Computed values

PdNiY2O6 in P21/c, no. 14; r2SCAN+U; Vzz at the Y nucleus -8.06 ×10²¹ V/m²; asymmetry parameter of the electric field gradient at Y 0.46; Vzz at the Ni nucleus -1.89 ×10²¹ V/m²; asymmetry parameter of the electric field gradient at Ni 0.65; absolute value of eQV_zz/h at the nickel nucleus 7.40 MHz; Ni NQR frequency ν_NQR (highest line) 3.95 MHz
ThOs2B2 in Fddd; DFT-r2SCAN; absolute value of eQV_zz/h at the boron nucleus 1.16 MHz; B NQR frequency ν_NQR (highest line) 0.649 MHz
RuWV in P4/nmm, no. 129; DFT-r2SCAN; enthalpy of formation -0.12 eV/atom
MnCuS2 in I-42d, no. 122; DFT-r2SCAN; imaginary part of the interband dielectric function at 0.5 eV 15; imaginary part of the interband dielectric function at 0.75 eV 3.9; imaginary part of the interband dielectric function at 1 eV 1.6; imaginary part of the interband dielectric function at 1.25 eV 0.83; imaginary part of the interband dielectric function at 1.5 eV 0.45; imaginary part of the interband dielectric function at 2 eV 0.34
ordered SrIn0.8Al0.2 in P4/mmm, no. 123; DFT-r2SCAN; bulk resistivity times mean free path along the axis where the product is largest 17.3 ×10⁻¹⁶ Ω m²
SrMgGa2Si in Imm2; DFT-r2SCAN; λ_dip (reflectance) 690 nm; reflectance at the dip 47 %
Cu2HfS3 in C2/m; DFT-r2SCAN; K/μ 2.36; longitudinal acoustic velocity 3.79 km s⁻¹; transverse elastic wave velocity vt 1.97 km s⁻¹; vm 2.21 km s⁻¹; θD 248 K; κ_min 0.61 W/(m K)
CrRb2I2Cl2 in Cmce, no. 64; r2SCAN+U+rVV10; effective DOS Nv (T = 300 K) 1.9e+20 per cm³; energy separation to the next valence band of the same spin 0.00 eV; magnitude of the VBM offset between spin channels 1.27 eV